Ta (Im-3m), Cr substituting for Ta, 1 in 32 by DFT (PBEsol) -> ΔE_sub 0.38 eV
La3TiSb5 (P63/mcm), Hf substituting for Ti, 1 in 4 by DFT (r2SCAN) -> ΔE_sub -0.26 eV
MgCu₂ (P6₃/mmc, No. 194), Ag on the Mg site (Ag_{Mg}), 1 in every 12 substituted by GAM (remark: doubtful: it includes the strain energy of another functional's geometry) -> ΔE_sub 0.29 eV
Tl5F3Br2 (C2/m), O substituting for F (4-fold site), 1 in 9 by DFT (PBEsol) -> ΔE_sub 2.92 eV
La₃SnO₃ (C2/m, No. 12), Bi on the Sn site (Bi_{Sn}), 1 in every 4 substituted by GAM (remark: doubtful: it includes the strain energy of another functional's geometry) -> ΔE_sub -0.55 eV
TiPtPd (Pnma), Zr substituting for Ti, 1 in 8 by DFT (PBEsol) -> ΔE_sub -0.17 eV
B₆C (R-3m, No. 166), Ga on the B site (Ga_{B}) (next to 1 C), 1 in every 48 substituted by DFT (PBEsol) (remark: doubtful: the cell isn't fully relaxed) -> ΔE_sub 3.39 eV
Pd₂Ni₂GeSi (P4mm, No. 99), Fe on the Ni site (Fe_{Ni}), 1 in every 8 substituted by hybrid DFT (HSE06) -> ΔE_sub 2.38 eV
HfZrSe₂Te₂ (P-3m1, No. 164), Sb on the Se site (Sb_{Se}) (next to 3 Hf), 1 in every 16 substituted by HSE06+D3(BJ) (remark: doubtful: it includes the strain energy of another functional's geometry) -> ΔE_sub 2.45 eV
Hf2Zr2S3Se5 (Pm), In substituting for Zr (next to 1 S and 5 Se), 1 in 4 by HSE06+D3(BJ) (remark: doubtful: it includes the strain energy of another functional's geometry) -> ΔE_sub 4.47 eV
Ti5Mo5Ge3Si3 (Cm), Hf substituting for Ti (next to 2 Ge, 2 Mo, 3 Si and 4 Ti), 1 in 10 by DFT (r2SCAN) -> ΔE_sub 0.16 eV
stannite Cu₂ZnGeTe₄, As on the Zn site (As_{Zn}), 1 in every 4 substituted by DFT (r2SCAN) -> ΔE_sub 2.20 eV
Cr2B (I4/mcm), Mn substituting for Cr, 1 in 16 by DFT (r2SCAN) -> ΔE_sub 0.08 eV
Ba₂Zn₄AlSn₃ (C222, No. 21), Ni on the Zn site (Ni_{Zn}) (site 2 of 3), 1 in every 12 substituted by r²SCAN+rVV10 (remark: doubtful: it includes the strain energy of another functional's geometry) -> ΔE_sub 0.48 eV
RuAg₂Zn₅ (C2/m, No. 12), Cu on the Zn site (Cu_{Zn}) (next to 4 Ru and 8 Zn), 1 in every 20 substituted by PET-OMAD-S (machine-learned potential) -> ΔE_sub 0.07 eV
SrAl₂P₂ (P6₃/mmc, No. 194), Pb on the Al site (Pb_{Al}), 1 in every 12 substituted by PBEsol+D3 (remark: doubtful: it includes the strain energy of another functional's geometry) -> ΔE_sub 1.43 eV
Ga₂S₂Te (I4₁md, No. 109), Se on the Te site (Se_{Te}), 1 in every 6 substituted by DFT (LDA) (remark: doubtful: it includes the strain energy of another functional's geometry) -> ΔE_sub -0.27 eV
D022 TaAl₃, Ir on the Ta site (Ir_{Ta}), 1 in every 9 substituted by DFT (r2SCAN) -> ΔE_sub 0.16 eV
BaLaAl2Ge2 (P-3m1), Ni substituting for Al, 1 in 8 by DFT (r2SCAN) (remark: doubtful) -> ΔE_sub -0.32 eV
Li₂CuAs (P-3m1, No. 164), Cd on the Li site (Cd_{Li}), 1 in every 36 substituted by GAM (remark: doubtful: it includes the strain energy of another functional's geometry) -> ΔE_sub 1.53 eV
AlB₂ (P6/mmm, No. 191), Si on the Al site (Si_{Al}), 1 in every 8 substituted by r²SCAN+D3(BJ) -> ΔE_sub 2.25 eV
HfSnS₄ (Imma, No. 74), Bi on the Hf site (Bi_{Hf}), 1 in every 4 substituted by DFT (PBEsol) -> ΔE_sub 4.36 eV
Ag3PS4 (Pmn21), Co substituting for Ag (site 2 of 2), 1 in 12 by DFT (PBEsol) -> ΔE_sub 0.56 eV
stannite Cu₂CdSnS₄, Pd on the Sn site (Pd_{Sn}), 1 in every 4 substituted by r²SCAN+D3(BJ) -> ΔE_sub 1.90 eV
BaGe₆ (P2₁/m, No. 11), Sr on the Ba site (Sr_{Ba}), 1 in every 4 substituted by DFT (r2SCAN) -> ΔE_sub 0.37 eV
SrCa₂ZnN (Pmmm, No. 47), K on the Sr site (K_{Sr}), 1 in every 6 substituted by DFT (PBEsol) -> ΔE_sub 1.43 eV
Ba₂Ga₃Si (P-6m2, No. 187), Cu on the Si site (Cu_{Si}), 1 in every 4 substituted by DFT (r2SCAN) -> ΔE_sub 0.73 eV
ZrTi₂Pt₉ (P4/mmm, No. 123), Ta on the Ti site (Ta_{Ti}), 1 in every 4 substituted by DFT (r2SCAN) -> ΔE_sub 1.18 eV
ScIr₆Si₄ (P-6m2, No. 187), Bi on the Si site (Bi_{Si}) (6-fold site), 1 in every 12 substituted by SevenNet-l3i5 (machine-learned potential) -> ΔE_sub 3.31 eV
Sc₅Si₃ (P6₃/mcm, No. 193), Bi on the Si site (Bi_{Si}), 1 in every 12 substituted by hybrid DFT (HSE06) (remark: doubtful: it includes the strain energy of another functional's geometry) -> ΔE_sub 0.53 eV
Y₃Sc₂In₃N₈ (Cm, No. 8), Mg on the Sc site (Mg_{Sc}) (site 2 of 2), 1 in every 4 substituted by r²SCAN+D3(BJ)-ATM -> ΔE_sub 3.86 eV
AuInSn (P4₂/mmc, No. 131), Mg on the Sn site (Mg_{Sn}), 1 in every 8 substituted by optB88-vdW (remark: doubtful: it includes the strain energy of another functional's geometry) -> ΔE_sub -0.93 eV